DFT results

[r²SCAN molecular dynamics] amorphous Al2O3 bearing OH, in a rearranged configuration, recoil ejection of H2O from the surface, outward momentum normal to the surface imparted to the entire H2O moiety, attached via 1 O–Al bond with its O lying 1.98 Å beneath the topmost atom, 1.11 nm² simulation cell, 0 K (remark: not checked against measurements; may be off, as the trajectory didn't conserve energy well; a learned potential made the glass; the threshold for a recoil of one of its atoms alone could be quite different): critical recoil energy = 1.92 eV, threshold recoil energy divided by the unrelaxed removal energy = 1.03
[non-spin-polarized r²SCAN+rVV10//rev-vdW-DF2 in VASP] decomposition of *Al(CH2CHCH2)(C2H5) to *Al(CH2CHCH2) and *C2H5 over NiAl(100) (remark: the same calculation in rev-vdW-DF2 missed its lab check; these minima needn't be the lowest): forward activation energy from the local minimum immediately preceding the transition state = 0.123 eV, activation energy for the back reaction from the local minimum just after the saddle point = 0.926 eV
[HSE06+D3(BJ)//r²SCAN+rVV10] single Zn adatom on clean Ge(100)-p(2×2) with buckled dimers, unreacted with the surface (remark: the same calculation in r2SCAN+rVV10 missed its lab check): E_bind vs. free atom (> 0 if bound) = 1.09 eV
[r²SCAN on r²SCAN+rVV10 geometries] bare (111) surface of cubic bixbyite Y2O3, Hf atom (in Cl3Hf; bonded to 3 Cl, and to 3 O of the surface) of reacted HfCl4 (split into Cl3Hf (on O and Y) and Cl (on Y)), θ = 0.52 nm⁻² (remark: other products may be lower): initial-state Bader charge of Hf (no core hole) = 2.47 e, Bader charge of Hf with the core hole (hole charge included) = 2.53 e, increase in the adsorbate's Bader electron population with the core hole (an overestimate of the charge transfer) = 0.54
[r²SCAN on HSE06 geometries] alpha-GaN, V(Ga)-Sn(Ga), charge +1, spin 3/2, about Cs symmetry, nucleus: Ga with 4 N at 1.93 to 1.94 Å, 1.94 Å from the atom with the most spin, mean of 2 alike (remark: the ground state is unsure): ⁶⁹Ga quadrupole coupling constant = 8.92 MHz, N↑ − N↓ in the atom's Voronoi cell = -0.003 electrons
[r²SCAN ΔSCF on HSE06 geometries] amorphous SiO2 on amorphous InGaZnO4, Ga atom (bonded to 4 O at 1.80 to 1.88 Å; bonded to the added O; 2.9 Å into the amorphous InGaZnO4 from the interface) at interstitial O (charge 0; 1.7 Å into the amorphous InGaZnO4 from the interface) in a stack (remark: atoms' shifts narrowly missed their lab check; one small model of the interface): EB − ⟨EB⟩ for Ga 2p (average taken inside the amorphous InGaZnO4 without the defect) = -0.09 eV
[r²SCAN+rVV10] structurally distorted (100)-oriented cubic TaN with a bare surface, surface Ta atom (bonded to 5 N, and to F of the adsorbate; 0.7 Å below the adsorbate-free surface's top heavy atom) beside intact adsorbed hexafluorobutadiene, θ = 0.65 nm⁻² (remark: the thin slab distorts; the surface is metastable, as it has a lower form; at best metastable, as a reacted form is lower): shortest Ta–N bond = 2.14 Å, longest Ta-N bond distance = 2.28 Å, substrate–adsorbate bond distance d(Ta–F) = 2.45 Å
[DFT-PBEsol] CoSi2 in Fm-3m, V(Co)-Nb(i), in a hole beside the vacant site (remark: not checked against measurements): formation energy relative to that of off-center Nb on Co's site = -0.35 eV, ΔEf relative to the most stable Nb site (Co-rich limit set by E_f = 0 for a native defect) = 1.41 eV, ΔEf relative to the most stable Nb site (Si-rich limit set by E_f = 0 for a native defect) = 0.55 eV, defect formation energy relative to the lowest-energy Nb site, with chemical potentials halfway between their extremes = 0.98 eV
[HSE06 on r²SCAN geometries] Ga2O3 in the amorphous phase, Ga atom (bonded to 4 O; 3.59 Å from the defect) at interstitial H (charge -1; as H on metal; nearest metals Ga at 1.7 Å, Ga at 1.8 Å, Ga at 2.6 Å, Ga at 2.9 Å and Ga at 3.2 Å) (remark: such values missed their lab check; a learned potential made the glass; usually not the lowest form at this charge): ⁷¹Ga quadrupole coupling C_Q (eQV_zz/h) = -20.7 MHz
[HSE06 ΔSCF on r²SCAN geometries] amorphous In-Zn-O with In:Zn = 1:2, In atom (with a share of the trapped electrons; neighbours O at 2.14, 2.15 and 2.20 Å; nearest metal Zn at 2.58 Å; 1.81 Å from the defect) at an O vacancy (charge 0; the missing O was bonded to 2 In and 2 Zn; nearest metals In at 1.8 Å, Zn at 1.8 Å, Zn at 2.5 Å, In at 2.7 Å and Zn at 3.1 Å) (remark: not checked against measurements; a learned potential made the glass): ΔEB(In 3d) with respect to the pristine-film In average = -0.29 eV
[DFT-r2SCAN] cubic BAs in F-43m, V(B)-Si(As), ground-state configuration in each charge state (remark: not checked against measurements): trap level Et − Ev (−/2−) = 0.79 eV, linear pressure coefficient of ε(-1/-2) − E_VBM = -6 meV/GPa, shift per unit pressure of the (-1/-2) trap depth measured from the conduction band edge, EC − ET = -1 meV/GPa
[DFT-PBEsol] Gd:HfO2 in the non-polar Pbcn phase, with Gd on 6.25% of cation sites and compensating V_O on 1.56% of O sites, epitaxially strained to the (001) plane of the polar phase at -2% biaxial strain, in its own lowest-energy orientation, single Hf30Gd2O63 SQS (remark: not checked against measurements): energy above the polar Pca2_1 film = 51.0 meV per formula unit
[HSE06 on r²SCAN geometries] amorphous In-Ga-O with In:Ga = 1:5, O atom (bonded to 1 In and 2 Ga; 3.04 Å from the defect) at an O vacancy (charge 0; the missing O was bonded to 1 In and 2 Ga; nearest metals Ga at 1.4 Å, In at 1.7 Å, Ga at 2.6 Å, Ga at 3.5 Å and Ga at 3.5 Å) (remark: such values missed their lab check; a learned potential made the glass; includes a lasting rearrangement of the glass): ¹⁷O quadrupolar coupling constant C_Q = 4.78 MHz
[rev-vdW-DF2] CH2 on EtCp-precovered Mo(110) (2.3 EtCp/nm²), simulation cell of 1.75 nm² in the surface plane (remark: this method missed its lab check on clean surfaces; the clean surface's cell may differ in width): shift in adsorption energy vs. the clean surface (positive if weaker) = 0.08 eV
[LAK with a full core hole on r²SCAN geometries] amorphous InGaZnO_x (In/Ga/Zn molar ratio 2/2/1), O atom (neighbours Zn at 1.99 Å (which has 4 O), In at 2.12 Å (5 O), In at 2.21 Å (5 O), In at 2.25 Å (6 O)), defect-free, melt-quenched sample 5, broadened by 1 eV, energy scale aligned to the experimental peak of ZnO (remark: such values missed their lab check; a learned potential made the glass): oxygen K-edge XAS onset (0.25 Mb cross-section threshold) = 531.91 eV, center of gravity of the O K-edge absorption from 528 to 548 eV = 538.03 eV, O K-edge XAS peak position (1st of 3 peaks) = 533.5 eV, energy position of oxygen K-edge XANES peak 2 of 3 = 536.7 eV, O K-edge XANES peak position (peak 3 of 3) = 540.1 eV
[RPBE//rev-vdW-DF2] N2H4 adsorbed on the (111) face of iridium with an existing adlayer of 1.9 acac/nm², 1.61 nm² cell, acac: acetylacetonate (remark: the same calculation in rev-vdW-DF2 missed its lab check on clean surfaces): adsorption energy E_ads (negative = bound) = -0.76 eV